DFT results

* O vacancy with added 2 H near the interface of SiO2 on the polar faces of 4H-SiC, 0.7 Å into the amorphous SiO2 from interface 2, the C face, (000-1), of 4H-SiC against SiO2: TASK (remark: one site in one model; one charge is only metastable; the passivant doesn't stay bonded at the defect; its depth differs with its charge; the same calculation in HSE06 missed its lab check) E(+2/0) − E_V in terms of the 4H-SiC valence band edge -1.57 eV, E(+1/0) − E_V in terms of the 4H-SiC valence band edge -4.64 eV